With DFT (r2SCAN), we obtain for Li15MgCd4 (P4/mmm) a plasma frequency of 6.05 eV, a rms Fermi velocity of 9.31 ×10⁵ m/s, a resistivity times mean free path of 12.9 ×10⁻¹⁶ Ω m², a lowest plasma frequency of 5.83 eV, a highest plasma frequency of 6.15 eV and a resistivity times mean free path along best axis of 12.4 ×10⁻¹⁶ Ω m².

With r²SCAN+rVV10, we obtain for Rb2CdU2Se6 (C2/m) a plasma frequency of 0.35 eV, a rms Fermi velocity of 0.94 ×10⁵ m/s, a resistivity times mean free path of 418 ×10⁻¹⁶ Ω m², a lowest plasma frequency of 0.02 eV, a highest plasma frequency of 0.50 eV and a resistivity times mean free path along best axis of 210 ×10⁻¹⁶ Ω m².

With DFT (r2SCAN), we obtain for Dy2Zn17 (P63/mmc) a plasma frequency of 4.04 eV, a rms Fermi velocity of 6.49 ×10⁵ m/s, a resistivity times mean free path of 21.1 ×10⁻¹⁶ Ω m², a lowest plasma frequency of 3.96 eV, a highest plasma frequency of 4.19 eV and a resistivity times mean free path along best axis of 19.9 ×10⁻¹⁶ Ω m².

With DFT (r2SCAN), we obtain for Pd2Au6Sn (P42/mnm) a plasma frequency of 5.35 eV, a rms Fermi velocity of 7.43 ×10⁵ m/s, a resistivity times mean free path of 14.0 ×10⁻¹⁶ Ω m², a lowest plasma frequency of 4.76 eV, a highest plasma frequency of 6.37 eV and a resistivity times mean free path along best axis of 10.9 ×10⁻¹⁶ Ω m².

With DFT (r2SCAN), we obtain for In3Ga3Sn (P63/m) a plasma frequency of 7.99 eV, a rms Fermi velocity of 11.5 ×10⁵ m/s, a resistivity times mean free path of 9.40 ×10⁻¹⁶ Ω m², a lowest plasma frequency of 7.52 eV, a highest plasma frequency of 8.85 eV and a resistivity times mean free path along best axis of 7.88 ×10⁻¹⁶ Ω m².

With DFT (r2SCAN), we obtain for Ta4CSe5 (C2/m) a plasma frequency of 2.60 eV, a rms Fermi velocity of 4.96 ×10⁵ m/s, a resistivity times mean free path of 38.8 ×10⁻¹⁶ Ω m², a lowest plasma frequency of 1.15 eV, a highest plasma frequency of 4.08 eV and a resistivity times mean free path along best axis of 17.5 ×10⁻¹⁶ Ω m².

With DFT (r2SCAN), we obtain for Sr2Pd3Ga2 (C2/m) a plasma frequency of 4.16 eV, a rms Fermi velocity of 5.67 ×10⁵ m/s, a resistivity times mean free path of 17.5 ×10⁻¹⁶ Ω m², a lowest plasma frequency of 2.54 eV, a highest plasma frequency of 4.99 eV and a resistivity times mean free path along best axis of 13.5 ×10⁻¹⁶ Ω m².

With DFT (r2SCAN), we obtain for Ca2Ir4AlSi3 (P-4m2) a plasma frequency of 4.10 eV, a rms Fermi velocity of 5.49 ×10⁵ m/s, a resistivity times mean free path of 16.5 ×10⁻¹⁶ Ω m², a lowest plasma frequency of 3.24 eV, a highest plasma frequency of 4.47 eV and a resistivity times mean free path along best axis of 13.8 ×10⁻¹⁶ Ω m².

Calculations on VTe2 (R3m) with r²SCAN+rVV10 yield a plasma frequency of 0.41 eV, a rms Fermi velocity of 1.38 ×10⁵ m/s, a resistivity times mean free path of 437 ×10⁻¹⁶ Ω m², a lowest plasma frequency of 0.37 eV, a highest plasma frequency of 0.50 eV and a resistivity times mean free path along best axis of 374 ×10⁻¹⁶ Ω m².

With DFT (r2SCAN), we obtain for Sc4Hf2Zr (Immm) a plasma frequency of 2.61 eV, a rms Fermi velocity of 2.79 ×10⁵ m/s, a resistivity times mean free path of 21.5 ×10⁻¹⁶ Ω m², a lowest plasma frequency of 1.65 eV, a highest plasma frequency of 3.46 eV and a resistivity times mean free path along best axis of 13.3 ×10⁻¹⁶ Ω m².

With DFT (r2SCAN), we obtain for Sc4CuAg (F-43m) a plasma frequency of 1.28 eV, a rms Fermi velocity of 1.06 ×10⁵ m/s and a resistivity times mean free path of 35.5 ×10⁻¹⁶ Ω m².

With DFT (r2SCAN), we obtain for SrPdIn (Pbcm) a plasma frequency of 3.45 eV, a rms Fermi velocity of 5.23 ×10⁵ m/s, a resistivity times mean free path of 24.4 ×10⁻¹⁶ Ω m², a lowest plasma frequency of 1.59 eV, a highest plasma frequency of 4.44 eV and a resistivity times mean free path along best axis of 16.2 ×10⁻¹⁶ Ω m².